First-principles data

We ran DFT (PBEsol) on a scandium-for-calcium substitution (Sc_Ca) in CaIn2 in P63/mmc (1/12 substitution) and found that its density of states within about 0.4 eV of the Fermi level is 0.261 states/eV per atom.

We ran r2SCAN meta-GGA on TaV2Nb3C6 in C2/m and found that its density of states within about 0.4 eV of the Fermi level is 0.394 states/eV per atom.

We ran DFT (PBE) on a nickel-for-silicon substitution (Ni_Si) in alpha-WSi2 (1/18 substitution) and found that its density of states within about 0.4 eV of the Fermi level is 0.329 states/eV per atom.

We ran r2SCAN meta-GGA on an oxygen-for-carbon substitution (O_C) in Zr3CN in R3c (1/6 substitution) and found that its density of states within about 0.4 eV of the Fermi level is 0.543 states/eV per atom.

When Pt2Ni2GeSi3 in P4mm (under -2% of biaxial strain in the (001) plane) is calculated with r2SCAN meta-GGA, the density of states within about 0.4 eV of the Fermi level is 0.270 states/eV per atom.

We ran DFT (PBE) on a neutral vacant aluminum site (Va_Al) (site 2 of 2) in D022 ZrAl3 (periodic cell with 36 atoms) and found that its density of states within about 0.4 eV of the Fermi level is 0.458 states/eV per atom.

When a nitrogen-for-carbon substitution (N_C) in tetragonal LaC2 (1/16 substitution) is calculated with rev-vdW-DF2, the density of states within about 0.4 eV of the Fermi level is 0.339 states/eV per atom.

When the neutral carbon interstitial (C_i) in NaMg4Sc in F-43m (periodic cell with 24 atoms) is calculated with DFT (PBEsol), the density of states within about 0.4 eV of the Fermi level is 0.748 states/eV per atom.

When pyrite-type PdAs2 is calculated with r2SCAN meta-GGA, the density of states within about 0.4 eV of the Fermi level is 0.224 states/eV per atom.

We ran DFT (PBE) on P substituting for C (next to 3 Hf and 3 W) in Hf3WAl2C2 in P3m1 (1 in 8) and found that its density of states within about 0.4 eV of the Fermi level is 0.335 states/eV per atom.

We ran GFN1-xTB (tight binding) on Zr2AuSe4 in Fd-3m and found that its density of states within about 0.4 eV of the Fermi level is 0.876 states/eV per atom, its shear modulus (Hill average) is 16.01 GPa, its Young's modulus (Hill average) is 44.82 GPa, its elastic constant C11 is 87.43 GPa, its elastic constant C12 is 68.22 GPa and its elastic constant C44 is 22.54 GPa.

We ran DFT-LDA on a bromine-for-selenium substitution (Br_Se) (site 2 of 4) in Nb2WMoSe8 in Pmm2 (1/16 substitution) and found that its density of states within about 0.4 eV of the Fermi level is 0.318 states/eV per atom.

We ran r2SCAN meta-GGA on neutral aluminum on the calcium site (Al_Ca) in cubic Laves phase CaAl2 (periodic cell with 24 atoms) and found that its density of states within about 0.4 eV of the Fermi level is 0.465 states/eV per atom.

When AgPd6AuSn4 in P-3m1 is calculated with r2SCAN meta-GGA, the density of states within about 0.4 eV of the Fermi level is 0.362 states/eV per atom.

We ran LAK on a tantalum-for-zirconium substitution (Ta_Zr) (next to 6 N) in Hf3Zr2C2N3 in R3m (dopant: Ta, 16.7%) and found that its density of states within about 0.4 eV of the Fermi level is 0.216 states/eV per atom.

When an oxygen-for-nitrogen substitution (O_N) (site 3 of 3) in YSc5N6 in P-3m1 (dopant: O, 4.17%) is calculated with DFT-LDA (remark: doubtful), the density of states within about 0.4 eV of the Fermi level is 0.057 states/eV per atom.